DFT results

oxygen vacancy in TaN(001)/a-SiO2/TaN(001) stack with 4.0 extra O atoms per nm², 2.2 Å from the electrode's outer plane at interface 1, at a site bonded to 1 Si + 1 Ta, 8.0×10¹³ per cm² | HSE06 hybrid DFT (remark: one site in one model; only its sign was checked against measurements) | ΔΦ_B,n (> 0 when the effective work function increases) 0.26 eV
the reaction CH2CHCHCO* + O* → CHCHCHCO* + OH* on Rh(211) | optB88-vdW//rev-vdW-DF2 (remark: the same calculation in rev-vdW-DF2 missed its lab check) | E_TS − E_IS, with the reactants adsorbed separately as the initial state 1.35 eV
amorphous oxide with a metal composition of In:Ga:Zn = 4:1:1, H atom (of a hydroxyl; nearest O at 0.974 and 2.45 Å; its O has In at 2.20 Å (which has 6 O), Zn at 2.23 Å (4 O), In at 2.33 Å (6 O)) at interstitial H (charge +1; as a hydroxyl; nearest metals In at 2.6 Å, Zn at 2.6 Å, In at 2.7 Å, In at 2.8 Å and Ga at 3.2 Å) | r2SCAN meta-GGA (remark: such values missed their lab check, which had only other elements; a learned potential made the glass) | NQCC C_Q for ²H 0.280 MHz | EFG tensor asymmetry 0.01
amorphous In-Ga-Zn oxide (In:Ga:Zn = 2:1:1), In atom (bonded to 5 O at 2.03 to 2.47 Å), defect-free, quenched sample 1 | r2SCAN with semicore states (remark: such values missed their lab check, which had only other elements; a learned potential made the glass) | C_Q (e²qQ/h) of ¹¹⁵In -343 MHz
HBr/C54-TiSi2(111) (Si-terminated, Si precoverage 18.4 nm⁻²), 1.36 nm² cell | RPBE//rev-vdW-DF2 (remark: the same calculation in rev-vdW-DF2 missed its lab check on clean surfaces; the surface itself rearranges; the layer rearranges into a lower form than its reference; an adsorbed state may be short-lived; the layer is metastable) | chemisorption or physisorption energy (negative if bound) -0.35 eV | ΔΔE_ads vs. clean surface (positive = weaker binding) -0.39 eV
tantalum(III) nitride (No. 187), one F atom captured by the N monovacancy, F next to 6 Ta and 8 N | r2SCAN meta-GGA (remark: rough, from a coarse k-mesh) | defect relaxation volume 3.0 Å³
perovskite CaTiO3 with 3 Sn for Ti in 8 formula units, one quasi-random cell, stress-free, space group P1 | r2SCAN+rVV10 (remark: not checked against measurements) | average bond length at the Ca sites 2.449 Å | minimum first-shell bond length R_min of Ca 2.300 Å | Ca effective coordination number 7.2 | maximum Ca displacement from the ideal position 0.34 Å | average bond length at the Sn sites 2.044 Å | minimum first-shell bond length R_min of Sn 2.028 Å
β-ZrF4(-111), reaction Zr* + 4 F* + 3 SiCl4(g) → Zr vacancy + ZrFCl3(g) + 3 SiFCl3(g) at a top Zr atom (originally bonded to 6 F), 1.80 nm² cell | rev-vdW-DF2//r2SCAN+rVV10 (remark: r2SCAN+rVV10 missed its lab check on which materials etch) | energy change of the overall reaction per etched atom 1.26 eV
PCl3/Si(111):H, with each top-layer Si bonded to a single H, coverage 0.87 per nm², intact | ωB97M-V//r2SCAN+rVV10 (remark: not checked against measurements) | E_slab+ads − E_slab − E_ads,free -0.41 eV
aluminium (No. 225), exchange of a solute Re atom with a neighboring Al vacancy, 2.83 Å jump with fractional vector 0, 0.5, 0.5 | r2SCAN + a wind-force scattering model (remark: this method missed its lab check; may depend on the cell's size) | electromigration wind-force coefficient K, Z*_wind × ρ, with j parallel to the jump vector (negative = force in the direction of electron flow) -1528 μΩ-cm
CuAu-I ordered InGaAs2 (P-4m2), O on As's site, In and Ga in alternate (001) planes (the real alloy is mostly random), charge +1, Cs symmetry, local vibrational mode: the highest of 2, mainly a stretch of Ga-O | r2SCAN meta-GGA | kinetic energy distribution (KED) fraction for the O atom in the defect 0.91 | kinetic energy distribution (KED) fraction for one gallium atom 1.94 Å from the defect's oxygen 0.08 | angle between the c axis and the displacement of the defect O atom 40 °
transition state in the aqueous cleavage of the Al-O bond of Al(OH)2(H2O)-OSi(OH)3 (a cluster model of a silicate of Al) by water, 3 further explicit waters, in pure water, hydrolysis; at this point: Al-O breaks | ωB97M-V/SMD//B3LYP-D4 | WBI of the Al–O bond to the leaving group 0.11 | IAO net charge q(Al) of the central atom 1.53 e | charge of the departing O atom in the intrinsic atomic orbital basis -0.87 e